| crystal | space group | case | functional | remark | result |
|---|---|---|---|---|---|
| aqueous cleavage of the Ga-O bond of Ga(OH)2(H2O)-OZn(OH)(H2O)2 (a cluster model of an oxide of In, Ga, Zn or Sn, such as IGZO or ITO) by water | - | 3 further explicit waters, in pure water, hydrolysis | ωB97M-V/SMD//B3LYP-D4 | this method missed its lab check; the metal has fewer neighbors than in many solids, so may react far more easily than its film; the metal may hold too few waters; ωB97M-V's barriers on metals are below measured ones; forms with a further bridge, which can be much lower, were left out | Gibbs energy of activation at 25 °C taken as the largest increase from the reactants or any preceding minimum 29.4 kJ/mol; log₁₀(k_TST/s⁻¹) per bond (pure H₂O, 25 °C) 7.6 |
| CH3OH* → CH2OH* + H* on Mo(110) precovered with 10.7 O/nm² | - | 1.12 nm² cell | harmonic transition-state theory on optB88-vdW//rev-vdW-DF2 | the same calculation in rev-vdW-DF2 missed its lab check on clean surfaces' barriers; the layer has a lower arrangement that the search missed | log10 of the rate constant of the forward reaction in s⁻¹ at 200 °C 0.0; log10 of the rate constant of the forward reaction in s⁻¹ at 300 °C 2.1; log10 of the rate constant of the forward reaction in s⁻¹ at 400 °C 3.6 |
| surface reaction COOH_ads → CO_ads + OH_ads on NiAl(100), Al termination | - | - | rev-vdW-DF2 | this method missed its lab check | E_TS − E_IS, with the adsorbed reactant as initial state 0.64 eV |
| GaN | - | beryllium-arsenic pair (Be_Ga–As_N), charge +1, Cs symmetry, local vibrational mode: the 7th highest of 7, in a phonon gap | r²SCAN | its lab check passed, but had no case like this; the structure may be metastable in r2SCAN; the structure changed as it relaxed | harm. freq. 383 1/cm; harmonic vibrational frequency with one ¹⁴N atom 1.71 Å from the defect's Be replaced by ¹⁵N 379 1/cm |
| transition state for the gas-phase silylation reaction InF3 + Si2Cl6 → In(SiCl3)F2 + SiCl3F | - | singlet path | ωB97X-D3(BJ) | - | magnitude of the imaginary wavenumber 139 1/cm; additional inter-reactant In–Cl bond distance 2.36 angstrom; bond order (Mayer) of the additional In···Cl bonding interaction between the reactants 0.76; net Hirshfeld charge on the first reactant moiety -0.03 e |
| Ge | - | hydrogen-tin pair (H_i–Sn_Ge), at the measured lattice, charge -1, C3v symmetry, local vibrational mode: the highest of 2, mainly a stretch of Ge-H | HSE | the cell may be too small | ω_harm (64-site cell, 1 k-point) 1452 1/cm |
| Co | #225 | P at a vacancy trap site, ferromagnetic | RPBE | not checked against measurements | log10 of the vacancy concentration per host atom required to trap 50% of the P at 100 °C -47.7; log10 of the vacancy concentration per host atom required to trap 50% of the P at 400 °C -26.6; log10 of the vacancy concentration per host atom required to trap 50% of the P at 800 °C -16.8 |
| Rh(110)/m-ZrO2(001) (P21/c)/Rh(110) capacitor under short-circuit boundary conditions | - | 8 cation planes thick, clamped to the polar phase's lattice, twofold axis a along the polar phase's long axis, fcc Rh strained to fit the film, abrupt single-domain model | LDA on r2SCAN+rVV10 geometries | not checked against measurements | relative energy E_rel (reference: same electrode/film/electrode stack with a polar film) -30 meV per formula unit; combined interface and field term in the energy relative to the polar-film capacitor 0.07 J/m² |
| hydroxylated monoclinic ZrO2(001), with 7.5 bridging OH per nm², after adsorbing 1.9 HF per nm² | - | 1.07 nm² cell | r2SCAN+rVV10 | - | vacuum-level shift ΔE_vac from the unmodified surface, with the slab-interior potential as reference -0.12 eV |
| TiAl | #123 | L10 structure | r²SCAN | - | unit-cell parameter a 3.975 angstrom; cell length c 4.062 angstrom |
| a-InZnO (In:Zn = 2:1) | - | O atom (bonded to 3 In; to 4 In without the defect; 2.44 Å from the defect) at interstitial H (charge -1; as a hydroxyl; nearest metals In at 2.4 Å, In at 2.5 Å, In at 2.6 Å, Zn at 2.6 Å and In at 2.9 Å) | r²SCAN | not checked against measurements; a learned potential made the glass; the structure isn't a minimum in HSE06; it may ionize in a larger cell; metals trap two of the electrons, and in HSE06 such forms are almost never as stable as charge +1; includes a lasting rearrangement of the glass; without the cell's charged background, about 0.2 eV higher per unit of positive charge; with the core hole its sign may differ | O 1s XPS binding energy shift (initial-state approximation) referenced to the mean of all O sites in the defect-free film 0.13 eV; initial-state O 1s core-level binding energy shift relative to the same atom in the defect-free structure -0.29 eV |
| aqueous conversion of [Ca(C6H4O2)(OH)(H2O)5]⁻ (distorted dodecahedral, singlet, ligand bound by 2 phenolic O) to [Ca(C6H4O2)(OH)(H2O)5]⁻ (pentagonal bipyramidal, singlet, ligand bound by 1 phenolic O) | - | ligand, in any protonation state: catecholate | PBE0-D3(BJ)/SMD//B3LYP-D4 with no outer waters | not checked against measurements | standard Gibbs energy change at 25 °C -4.2 kJ/mol |
| rutile SnO2 | - | ruthenium replacing tin (Ru_Sn), charge 0, spin 1, about D2h symmetry, nucleus: Sn with 6 O at 2.06 to 2.07 Å, 3.19 Å from the atom with the most spin, mean of 2 alike | HSE | - | spin-up minus spin-down electron count in the atom's Voronoi cell -0.002 electrons; spin-up minus spin-down s occupation in the atom's PAW sphere -0.003 electrons; atomic p spin population ρ_p (PAW sphere) -0.001 electrons; d-orbital spin population in the atom's PAW sphere -0.001 electrons |
| SiHMe3 adsorbed on α-cristobalite SiO2(101) with 4.9 F per nm² | - | coverage 0.61 per nm², intact | rev-vdW-DF2//r2SCAN+rVV10 | not checked against measurements | adsorption energy, defined as E(adsorbate/surface) − E(surface) − E(free adsorbate) -0.35 eV |
| first intermediate in the aqueous oxidation of the Si-B bond of SiH2(OH)-BH3⁻ (a cluster model of boron-doped silicon) by H2SO5 | - | 3 further explicit waters, etchant at 1 mol/L, its parts already together, multistep oxidation; at this point: with the bond whole | B3LYP-D4/C-PCM | - | Si–B distance to the leaving group 2.214 angstrom |
| ferroelectric orthorhombic HfO2 | - | yttrium-tantalum pair (Y_Hf–Ta_Hf), charge +1, spin 1/2, about C1 symmetry, nucleus: Ta with 7 O at 1.92 to 2.25 Å, part of the defect, 4.84 Å from the atom with the most spin | HSE | transition-metal guests' couplings missed their lab check; the PAW potential made test molecules' isotropic parts too large; the electron may be partly the host's own; the isotropic part lacks core polarization; in a test radical the isotropic part was over 25% off the all-electron value | isotropic hyperfine coupling constant of ¹⁸¹Ta 0.30 MHz |
| surface reaction SiCl2CH3_ads → CH3_ads + SiCl2_ads on Mo5Si3(110), Si termination | - | - | harmonic transition-state theory on rev-vdW-DF2 | this method missed its lab check on barriers | log10 of the rate constant of the forward reaction in s⁻¹ at 200 °C 0.3; log10 of the rate constant of the forward reaction in s⁻¹ at 300 °C 2.5; log10 of the rate constant of the forward reaction in s⁻¹ at 400 °C 4.0; log10(k_rev/s⁻¹) at 300 °C, per site at unit coverages 1.1 |
| monoclinic Ga2O3 | - | vacancy-hafnium pair (V_Ga–Hf_Ga), on the Ga site with 4 O neighbours at a mean 1.84 Å and the Ga site with 4 O neighbours at a mean 1.84 Å, net spin 2 μB at charge 0 and 1 μB at charge -1 | r2SCAN + one-dimensional multiphonon theory with HSE06 coupling | it has rearranged away from the named sites; one charge is never the lowest (negative U); such values missed their lab check badly, and real capture can be far faster | electron capture cross section by direct multiphonon emission at 300 K for the defect in charge state 0 2.1e-21 cm² |
| O vacancy near the interface of SiO2 on both polar faces of 4H-SiC | - | 0.7 Å into the amorphous SiO2 from interface 2, the C face, (000-1), of 4H-SiC against SiO2 | HISS | one site in one model; a metastable level in HSE06; the defect moves or rebonds away from this site; the same calculation in HSE06 missed its lab check | (-1/-2) charge transition level above the VBM of 4H-SiC 3.58 eV |
| HfZrO4 | #7 | silicon-aluminum pair (Si_Hf–Al_Zr), polar orthorhombic phase, Hf and Zr in alternate (001) planes, charge 0, spin 1/2, about C1 symmetry, nucleus: O with 1 Si at 1.79 Å, 1 Zr at 2.50 Å and 1 Hf at 2.74 Å, with the most spin | PBEsol on HSE06 geometries | a lower, rearranged state exists | isotropic part of the ¹⁷O hyperfine tensor -28.5 MHz; uniaxial hyperfine constant b of the oxygen-17 nucleus (A∥ = a + 2b) -91.4 MHz; eQV_zz/h at the ¹⁷O nucleus -8.24 MHz; spin-up minus spin-down electron count in the atom's Voronoi cell 0.597 electrons |
| substitutional Mg on the W sublattice at the (211) twin boundary in C11b WSi2 | - | one solute atom per 0.85 nm² | RPBE | not checked against measurements | change in ideal work of separation per segregant atom, Rice-Wang thermodynamic model, segregant at its most favourable site on either fracture surface (negative if embrittling) -1.88 eV |
| bare tetragonal SrTiO3(001), TiO2-ended | - | ordered monolayer of the thiol C6H6S (R-SH → RS* + H*, R = phenyl, H* on a surface anion), 4.95 molecules per nm², 3 per cell | BEEF-vdW on rev-vdW-DF2 geometries | this kind of calculation missed its lab check; such changes were mostly too negative; not every molecule is bonded to the surface; protons moved, so the layer isn't quite the equation's product | vacuum level shift ΔE_vac on coating, excluding band bending 0.46 eV |
| reaction AlI3* → AlI2* + I* on Al/Sc-terminated Al3Sc(111) precovered with 2.5 (MeCp) per nm² | - | 2.03 nm² cell | harmonic transition-state theory on optB88-vdW//rev-vdW-DF2 | the same calculation in rev-vdW-DF2 missed its lab check on clean surfaces' barriers; the surface itself rearranges; it may split as it lands; may include a further rebuilding of the surface; may be too fast, as any rise to the separated fragments isn't counted | log10 of the rate constant of the forward reaction in s⁻¹ at 200 °C 11.6; log10 of the rate constant of the forward reaction in s⁻¹ at 300 °C 11.7; log10 of the rate constant of the forward reaction in s⁻¹ at 400 °C 11.8 |
| Ir(C2H4)(a) → Ir(a) + C2H4(a) step on the Ir(111) slab with a pre-existing N adlayer of 5.8 atoms per nm² | - | 1.03 nm² cell | r2SCAN+rVV10//rev-vdW-DF2 | this method puts whole depositions too far uphill | Δ_rE for separately adsorbed species 0.55 eV |
| the reaction Co(EtCp)2* → Co(cyclo[C(CHCH3)CHCHCHCH])(EtCp)* + H* on Si-terminated CoSi2(111) precovered with 8.1 H per nm² | - | 1.49 nm² cell | rev-vdW-DF2 | this method missed its lab check on clean surfaces' barriers; the layer has a lower arrangement that the search missed; any barrier to entering the layer is left out | apparent activation barrier, referenced to the gas-phase reactant -0.21 eV |
| amorphous In-Ga-Zn oxide (In:Ga:Zn = 4:2:3) | - | In atom (bonded to 5 O; 2.71 Å from the defect) at interstitial H (charge +1; as a hydroxyl; nearest metals In at 2.6 Å, In at 2.7 Å, In at 2.8 Å, In at 2.9 Å and Ga at 3.1 Å) | r²SCAN | such values missed their lab check, which had only other elements; a learned potential made the glass | ¹¹⁵In quadrupole coupling C_Q (eQV_zz/h) 213 MHz; η_Q 0.59 |
| quartz-type GeO2 | - | vacancy on the oxygen sublattice (V_O), net spin 1 μB at charge +1 and 0 μB at charge 0, in a metastable form at charge +1 | HSE | one charge is never the lowest (negative U); such energies were too low in their lab check | vertical photoluminescence energy for electron capture at charge +1 2.53 eV; E_abs for electron photoemission to the conduction band from q = 0 (vertical) 5.53 eV; vertical emission energy for radiative capture of a hole by the defect in charge state 0 0.05 eV; vertical photoionization energy for hole emission from charge state +1 3.05 eV |
| MoO(C2H5)F3···Zn(C2H5)F product complex formed by gas-phase ligand exchange between MoOF4 and Zn(C2H5)2 | - | singlet | r2SCAN-D4//ωB97X-D3(BJ) | not checked against measurements | ΔH_298 with respect to the isolated reactants -97.3 kJ/mol |
| TiN(100) at zero adsorbate coverage | - | etch step *Ti + *NH2 + HBr(g) → *Ti-Br + NH3(g) (HBr turning NH2 into NH3; once the site has reacted with 2 HBr), 1.16 nm² cell | RPBE//r2SCAN+rVV10 | not checked against measurements; other bonds change too | lowest reaction energy found among the sites, separated reactants to separated products -1.30 eV |
| GeSe (amorphous) | - | reaction Ge-Ge + NH3 → Ge-NH2 + H-Ge of one molecule with one Ge-Ge bond, at one 2.47 Å bond picked as typical, with the attacked Ge bonded to 2 Se and 2 Ge, and the leaving Ge to 2 Se and 2 Ge at angles of 91°, 102° and 151° to the bond | PBE0-D3(BJ) on r2SCAN+rVV10 geometries | not checked against measurements; a learned potential made the glass | encounter complex energy relative to the infinitely separated molecule and glass -0.13 eV |
| amorphous In2O3 | - | In atom (bonded to 5 O; 3.96 Å from the defect) at an O vacancy (charge +2; the missing O was bonded to 4 In; nearest metals In at 2.1 Å, In at 2.1 Å, In at 2.6 Å, In at 3.0 Å and In at 3.5 Å) | LAK on r2SCAN geometries | such values missed their lab check, which had only other elements; a learned potential made the glass | ¹¹⁵In quadrupole coupling C_Q (eQV_zz/h) -129 MHz |
| slab of Pca2_1 Hf0.5Zr0.5O2(111) in contact on both sides with the (111) surface of short-circuited platinum electrodes | - | 6 cation planes thick, ordered alloy, fcc Pt strained to fit the film, abrupt single-domain model, polarization counted from cubic fluorite, with Nb in place of all the outermost cations and 1/2 O added for each outermost cation at its top interface, polarized away from the top interface | RPBE on r2SCAN+rVV10 geometries | not checked against measurements; an electrode reconstructed; an electrode reconstructed in the reference capacitor | top-interface CBO shift from the stoichiometric-interface value -0.37 eV |